[LAK] LaNiSn2 [Cmcm], r2SCAN structure, axes a < c < b: a-axis ρ₀λ figure of merit in the constant-mean-free-path approximation = 16.6 ×10⁻¹⁶ Ω m², ρλ along the b axis at constant λ = 23.8 ×10⁻¹⁶ Ω m², (ρ₀λ)_c, constant mean free path = 15.6 ×10⁻¹⁶ Ω m², ratio λ/⟨σ⟩ of mean free path to direction-averaged conductivity (constant λ) = 18.0 ×10⁻¹⁶ Ω m²
[LAK] NaCl-type YTe, at the r2SCAN equilibrium geometry (remark: without dispersion, so weakly bound layers or chains may lie too far apart; the lattice has imaginary phonons at 295 K in one or more functionals): product of bulk resistivity and electron mean free path, ρ₀λ, for constant mean free path = 12.1 ×10⁻¹⁶ Ω m²
[r²SCAN] V3B2 [P4/mbm], at the r2SCAN equilibrium geometry: a-axis ρ₀λ figure of merit in the constant-mean-free-path approximation = 16.9 ×10⁻¹⁶ Ω m², (ρ₀λ)_c, constant mean free path = 10.0 ×10⁻¹⁶ Ω m², ratio λ/⟨σ⟩ of mean free path to direction-averaged conductivity (constant λ) = 13.8 ×10⁻¹⁶ Ω m²
[r²SCAN] ZrP [Fm-3m], at the r2SCAN equilibrium geometry: product of bulk resistivity and electron mean free path, ρ₀λ, for constant mean free path = 9.49 ×10⁻¹⁶ Ω m²
[r2SCAN with spin–orbit coupling] Rb3Cu8S6 [C2/m], structure optimized with r2SCAN, axes chosen so that a > c > b: ratio λ/⟨σ⟩ of mean free path to direction-averaged conductivity (constant λ) = 51.8 ×10⁻¹⁶ Ω m²
[HSE06] LaZnGa [P6_3/mmc], at the r2SCAN equilibrium geometry: a-axis ρ₀λ figure of merit in the constant-mean-free-path approximation = 28.0 ×10⁻¹⁶ Ω m², (ρ₀λ)_c, constant mean free path = 45.2 ×10⁻¹⁶ Ω m², ratio λ/⟨σ⟩ of mean free path to direction-averaged conductivity (constant λ) = 32.1 ×10⁻¹⁶ Ω m²
[PBEsol] Zr3O [R32], at the r2SCAN equilibrium geometry: a-axis ρ₀λ figure of merit in the constant-mean-free-path approximation = 50.8 ×10⁻¹⁶ Ω m², (ρ₀λ)_c, constant mean free path = 24.3 ×10⁻¹⁶ Ω m², ratio λ/⟨σ⟩ of mean free path to direction-averaged conductivity (constant λ) = 37.2 ×10⁻¹⁶ Ω m²
[HSE06] LuAgSn [P6_3mc], at the r2SCAN equilibrium geometry: a-axis ρ₀λ figure of merit in the constant-mean-free-path approximation = 52.6 ×10⁻¹⁶ Ω m², (ρ₀λ)_c, constant mean free path = 121 ×10⁻¹⁶ Ω m², ratio λ/⟨σ⟩ of mean free path to direction-averaged conductivity (constant λ) = 64.9 ×10⁻¹⁶ Ω m²
[PBEsol] SrPtIn4 [Cmcm], relaxed using the r2SCAN functional, a the shortest axis and b the longest: a-axis ρ₀λ figure of merit in the constant-mean-free-path approximation = 13.8 ×10⁻¹⁶ Ω m², ρλ along the b axis at constant λ = 23.9 ×10⁻¹⁶ Ω m², (ρ₀λ)_c, constant mean free path = 18.6 ×10⁻¹⁶ Ω m², ratio λ/⟨σ⟩ of mean free path to direction-averaged conductivity (constant λ) = 17.8 ×10⁻¹⁶ Ω m²
[HSE06] V2H [I4_1/amd], at the r2SCAN equilibrium geometry: a-axis ρ₀λ figure of merit in the constant-mean-free-path approximation = 7.83 ×10⁻¹⁶ Ω m², (ρ₀λ)_c, constant mean free path = 8.14 ×10⁻¹⁶ Ω m², ratio λ/⟨σ⟩ of mean free path to direction-averaged conductivity (constant λ) = 7.93 ×10⁻¹⁶ Ω m²
[LAK] MgZn2-type Cu2Cd (remark: not checked against measurements): a-axis ρ₀λ figure of merit in the constant-mean-free-path approximation = 9.08 ×10⁻¹⁶ Ω m², (ρ₀λ)_c, constant mean free path = 11.0 ×10⁻¹⁶ Ω m², ρλ averaged over directions at constant λ = 9.65 ×10⁻¹⁶ Ω m²
[r2SCAN with spin–orbit coupling] ScRhGe [P-62m], at the r2SCAN equilibrium geometry: a-axis ρ₀λ figure of merit in the constant-mean-free-path approximation = 89.7 ×10⁻¹⁶ Ω m², (ρ₀λ)_c, constant mean free path = 6.95 ×10⁻¹⁶ Ω m², ratio λ/⟨σ⟩ of mean free path to direction-averaged conductivity (constant λ) = 18.1 ×10⁻¹⁶ Ω m²
[LAK] BaPtSn3 [I4mm], at the r2SCAN equilibrium geometry: a-axis ρ₀λ figure of merit in the constant-mean-free-path approximation = 19.6 ×10⁻¹⁶ Ω m², (ρ₀λ)_c, constant mean free path = 26.0 ×10⁻¹⁶ Ω m², ratio λ/⟨σ⟩ of mean free path to direction-averaged conductivity (constant λ) = 21.4 ×10⁻¹⁶ Ω m²
[PBEsol] NP-LaPtSn, r2SCAN-relaxed structure, b < a < c: a-axis ρ₀λ figure of merit in the constant-mean-free-path approximation = 24.2 ×10⁻¹⁶ Ω m², ρλ along the b axis at constant λ = 13.4 ×10⁻¹⁶ Ω m², (ρ₀λ)_c, constant mean free path = 27.8 ×10⁻¹⁶ Ω m², ratio λ/⟨σ⟩ of mean free path to direction-averaged conductivity (constant λ) = 19.7 ×10⁻¹⁶ Ω m²
[PBEsol] YPd2O4 [I41/a], r2SCAN structure: a-axis ρ₀λ figure of merit in the constant-mean-free-path approximation = 15.9 ×10⁻¹⁶ Ω m², (ρ₀λ)_c, constant mean free path = 276 ×10⁻¹⁶ Ω m², ratio λ/⟨σ⟩ of mean free path to direction-averaged conductivity (constant λ) = 23.2 ×10⁻¹⁶ Ω m²
[r²SCAN] Heusler Rh2CuSn [Fm-3m], r2SCAN structure: product of bulk resistivity and electron mean free path, ρ₀λ, for constant mean free path = 13.5 ×10⁻¹⁶ Ω m²
[PBEsol] NbNiP2 [Pnma], r2SCAN-relaxed structure, b < a < c: a-axis ρ₀λ figure of merit in the constant-mean-free-path approximation = 21.7 ×10⁻¹⁶ Ω m², ρλ along the b axis at constant λ = 24.8 ×10⁻¹⁶ Ω m², (ρ₀λ)_c, constant mean free path = 30.3 ×10⁻¹⁶ Ω m², ratio λ/⟨σ⟩ of mean free path to direction-averaged conductivity (constant λ) = 25.1 ×10⁻¹⁶ Ω m²
[r²SCAN] Ca3Ag8 [Im-3m], r2SCAN structure: product of bulk resistivity and electron mean free path, ρ₀λ, for constant mean free path = 20.5 ×10⁻¹⁶ Ω m²
[r2SCAN with spin–orbit coupling] Lu2Ni2In [P4/mbm], at the r2SCAN equilibrium geometry: a-axis ρ₀λ figure of merit in the constant-mean-free-path approximation = 19.6 ×10⁻¹⁶ Ω m², (ρ₀λ)_c, constant mean free path = 12.6 ×10⁻¹⁶ Ω m², ratio λ/⟨σ⟩ of mean free path to direction-averaged conductivity (constant λ) = 16.6 ×10⁻¹⁶ Ω m²
[r²SCAN] Li4Sr3Sb4 [Immm], r²SCAN geometry, a < b < c setting (remark: without dispersion, so weakly bound layers or chains may lie too far apart; its Fermi surface is small, so slight doping could change this greatly): a-axis ρ₀λ figure of merit in the constant-mean-free-path approximation = 216 ×10⁻¹⁶ Ω m², ρλ along the b axis at constant λ = 89.2 ×10⁻¹⁶ Ω m², (ρ₀λ)_c, constant mean free path = 1080 ×10⁻¹⁶ Ω m², ratio λ/⟨σ⟩ of mean free path to direction-averaged conductivity (constant λ) = 179 ×10⁻¹⁶ Ω m²
[LAK] Ti6O [P-31c], r2SCAN structure: a-axis ρ₀λ figure of merit in the constant-mean-free-path approximation = 24.6 ×10⁻¹⁶ Ω m², (ρ₀λ)_c, constant mean free path = 22.5 ×10⁻¹⁶ Ω m², ratio λ/⟨σ⟩ of mean free path to direction-averaged conductivity (constant λ) = 23.8 ×10⁻¹⁶ Ω m²
[PBEsol] anti-Th3P4-type La4Sb3, at the r2SCAN equilibrium geometry (remark: without dispersion, so weakly bound layers or chains may lie too far apart): product of bulk resistivity and electron mean free path, ρ₀λ, for constant mean free path = 26.1 ×10⁻¹⁶ Ω m²
[HSE06] Ni2NbAl [Fm-3m] (remark: not checked against measurements; the lattice has imaginary phonons at 295 K in one or more functionals): product of bulk resistivity and electron mean free path, ρ₀λ, for constant mean free path = 13.7 ×10⁻¹⁶ Ω m²
[r2SCAN with spin–orbit coupling] orthorhombic PtSi, r2SCAN-relaxed structure, b < a < c (remark: the lattice has imaginary phonons at 295 K in one or more functionals): a-axis ρ₀λ figure of merit in the constant-mean-free-path approximation = 15.1 ×10⁻¹⁶ Ω m², ρλ along the b axis at constant λ = 18.4 ×10⁻¹⁶ Ω m², (ρ₀λ)_c, constant mean free path = 18.9 ×10⁻¹⁶ Ω m², ratio λ/⟨σ⟩ of mean free path to direction-averaged conductivity (constant λ) = 17.3 ×10⁻¹⁶ Ω m²